Computed values

Crystal  Space group  Case  Theory  Remark  Result
Ag2CuHgAs2S6  P1  -  PET-OMat-S (machine-learned potential)  -  lowest optical phonon frequency at Γ (imaginary shown as negative) 25.00 1/cm
HgZnS2  P3m1  at 1 GPa  PET-OMat-S (machine-learned potential)  -  atomic volume 23.0 A^3/atom
MgCo4Ni2Si6  Cmmm  -  PBE  -  largest single-site spin moment (m_max) 0.130 μ_B
Ge3C  P3m1  -  PBEsol  without LO-TO splitting  highest-frequency Γ mode without LO–TO splitting 610 1/cm
Ba2SrTi3O9  Pm  +2.4% biaxial strain in the (001) plane  r2SCAN  -  atomic volume 13.0 A^3/atom
HfSi4C3Ge2  I-4m2  -  MACE-MPA-0 (machine-learned potential)  -  atomic volume 15.1 A^3/atom
Hg2Cd3S4Se  R3m  -  Stillinger-Weber (force field)  -  compression modulus 61 GPa
Bi2O2Te  I4/mmm  -  SevenNet-l3i5 (machine-learned potential)  -  E_f -0.91 eV/atom
TaVMoO8  Cm  -3% biaxial strain in the (100) plane  r2SCAN  -  harmonic average of the effective mass of holes over crystal directions 2.143 m₀; strain energy per atom 21.94 meV per atom; average in-plane stress (tensile positive) -9.029 GPa
GeSi9  I-4  -  GFN1-xTB (tight binding)  -  c13 59.99 GPa; c33 126.6 GPa; c44 56.02 GPa; Poisson's ratio ν_H in the Hill approximation 0.267; Vickers hardness (empirical model) 6.865 GPa; longitudinal sound speed in the polycrystalline material 7.666 km s⁻¹
Cu3NbSe3S  R3m  -  RPBE  -  harmonic average of the effective mass of holes over crystal directions 0.643 m₀
Rb3Au3Sb2  R-3m  uniaxial strain ∥ [0001]: -1.5%  PBEsol+D3(BJ)  -  harmonic average of the effective mass of holes over crystal directions 0.325 m₀